DFT results

| crystal | space group | functional | α_direct at λ = 589 nm [per μm] |
|---|---|---|---|
| EuFe2Br8 | C2/m | r2SCAN+U+rVV10 shifted to the HSE06 gap | 6.8 |
| orthorhombic caesium auride (CsAu) | No. 63 | r2SCAN shifted to the HSE06 gap | 22 |
| Cd2Cr3O8 | P-1 | r2SCAN+U shifted to the HSE06 gap | 5.2 |
| Na3Np2VN6 | C2/m | r2SCAN shifted to the HSE06 gap | 36 |
| Sr2Te2S5 | P-1 | r2SCAN+rVV10 shifted to the HSE06 gap | 29 |
| orthorhombic Fe1 O5 V2 | No. 63 | r2SCAN+U shifted to the HSE06 gap | 12 |
| trigonal Mn2 Nb1 O9 Sr3 | No. 164 | r2SCAN+U shifted to the HSE06 gap | 28 |
| K3AuGe4 | Pmmn | r2SCAN shifted to the HSE06 gap | 30 |
| rhombohedral Ni1 O24 P6 Sb2 Ti3 | No. 146 | r2SCAN+U shifted to the HSE06 gap | 5.0 |
| triclinic C₃₆H₂₆S₄ | No. 2 | r2SCAN+rVV10 shifted to the HSE06 gap | 27 |
| monoclinic Ag1 Ca2 Np1 O6 | No. 12 | r2SCAN shifted to the HSE06 gap | 54 |
| Cs2RbUBr8 | P2/m | r2SCAN+rVV10 shifted to the HSE06 gap | 4.1 |